First-principles data

compound  system  method  remark  result
reaction Ni(dmap)2* → Ni(CH3N(CH3)CH2C(CH3)O)(dmap)* + H* on Al/Ni-terminated NiAl(110) precovered with 1.8 CH3CH(CH2)CH3 per nm²  1.64 nm² cell, dmap: 1-dimethylamino-2-propoxide  harmonic transition-state theory on rev-vdW-DF2  this method missed its lab check on clean surfaces' barriers; the barrier may be far too high, as the path may not begin at the reactant's lowest pose; any barrier to entering the layer is left out; may be too fast, as any rise to the separated fragments isn't counted  log10 of the reactive sticking coefficient at 300 °C, neglecting site blocking by the layer 0.0
the reaction RhCl(PF3)2* → RhCl(PF3)* + PF3* on Rh(211) precovered with 7.9 CH3 per nm²  1.78 nm² cell  harmonic transition-state theory on r²SCAN+rVV10//rev-vdW-DF2  the same calculation in rev-vdW-DF2 missed its lab check on clean surfaces' barriers; the layer rearranges into a higher form than its reference, and a lower one may exist; the search may have missed a lower arrangement of the layer; only an estimate, as no saddle converged; the slab's lower magnetic state isn't used; may be too fast, as any rise to the separated fragments isn't counted  log10 of the reactive sticking coefficient at 300 °C, neglecting site blocking by the layer 0.0
HCOOH* dissociation to HCO* + OH* on Ru(0001) with 1.3 chd/nm² preadsorbed  1.59 nm² cell, chd: 1,3-cyclohexadiene  harmonic transition-state theory on r²SCAN+rVV10//rev-vdW-DF2  the same calculation in rev-vdW-DF2 missed its lab check on clean surfaces' barriers; the search may have missed a lower arrangement of the layer; any barrier to entering the layer is left out  log10 of the reactive sticking coefficient at 300 °C, neglecting site blocking by the layer 0.0
reaction Ir(MeCp)(chd)* → Ir(cyclo[CH2CHCHCHCHCH])(MeCp)* + H* on Ir(211) precovered with 5.5 H per nm²  1.82 nm² cell, chd: 1,3-cyclohexadiene  harmonic transition-state theory on rev-vdW-DF2  this method missed its lab check on clean surfaces' barriers; may be too fast, as any rise to the separated fragments isn't counted  log10 of the reactive sticking coefficient at 300 °C, neglecting site blocking by the layer 0.0
the reaction SiH2Cl2* → SiHCl2* + H* on Si-terminated NbSi2(10-12) precovered with 9.1 Cl per nm²  1.53 nm² cell  harmonic transition-state theory on optB88-vdW//rev-vdW-DF2  the same calculation in rev-vdW-DF2 missed its lab check on clean surfaces' barriers; the layer has a lower arrangement that the search missed; the surface itself rearranges; counts from the reactant's rearranged layer; the top may be too high, as its layer is in a higher form than the reactant's; the search may have missed a lower arrangement of the layer; may include a further rebuilding of the surface; the barrier may be far too high, as the top wasn't joined to the reactant; any barrier to entering the layer is left out; no saddle, as the path falls straight to the products  log10 of the reactive sticking coefficient at 300 °C, neglecting site blocking by the layer -14.3
the reaction MoCp2Cl2* → MoCpCl2* + (Cp)* on Mo(110) precovered with 11.4 H per nm²  1.75 nm² cell  harmonic transition-state theory on rev-vdW-DF2  this method missed its lab check on clean surfaces' barriers; any barrier to entering the layer is left out; DFT didn't follow the whole path; may be too fast, as any rise to the separated fragments isn't counted  log10 of the reactive sticking coefficient at 300 °C, neglecting site blocking by the layer 0.0
Ta(CH3)3Cl2* ⟶ Ta(CH2)(CH3)2Cl2* + H* on a 13.8 nm⁻² H-precovered, Si-terminated TaSi2(10-12) surface  A = 1.53 nm²  harmonic transition-state theory on RPBE//rev-vdW-DF2  the surface itself rearranges; may be too fast, as any rise to the separated fragments isn't counted  log10 of the reactive sticking coefficient at 300 °C, neglecting site blocking by the layer -28.5
SiH3N(CH3)2* → N(CH3)2* + SiH3* over CoSi(100) terminated by Co and Si, acac precoverage 2.6 nm⁻²  1.56 nm² cell, acac: acetylacetonate  harmonic transition-state theory on optB88-vdW//rev-vdW-DF2  the same calculation in rev-vdW-DF2 missed its lab check on clean surfaces' barriers; only an estimate, as no saddle converged; may be too fast, as any rise to the separated fragments isn't counted  log10 of the reactive sticking coefficient at 300 °C, neglecting site blocking by the layer -14.2
HF(ad) → F(ad) + H(ad) on the Si-terminated tetragonal WSi2(112) slab pre-dosed with 16.9 F per nm²  A = 1.24 nm²  harmonic transition-state theory on rev-vdW-DF2  this method missed its lab check on clean surfaces' barriers; the layer has a lower arrangement that the search missed; the surface itself rearranges; may include a further rebuilding of the surface  log10 of the reactive sticking coefficient at 300 °C, neglecting site blocking by the layer -8.0
SiF3N(CH3)2_ad → SiF2N(CH3)2_ad + F_ad on PtSi (011) (Si-terminated, axes b < a < c)  -  harmonic transition-state theory on r²SCAN+rVV10//rev-vdW-DF2  the same calculation in rev-vdW-DF2 missed its lab check on barriers  log10 of the probability of reaction per surface impingement from the gas at 300 °C -0.7
the reaction SiH3N(CH3)2* → N(CH3)2* + SiH3* on Si-terminated tetragonal MoSi2(112) precovered with 8.1 Cl per nm²  1.24 nm² cell  harmonic transition-state theory on rev-vdW-DF2  this method missed its lab check on clean surfaces' barriers; the layer has a lower arrangement that the search missed; the surface itself rearranges; the layer rearranges into a higher form than its reference, and a lower one may exist; may include a further rebuilding of the surface; may be too fast, as any rise to the separated fragments isn't counted  log10 of the reactive sticking coefficient at 300 °C, neglecting site blocking by the layer -29.9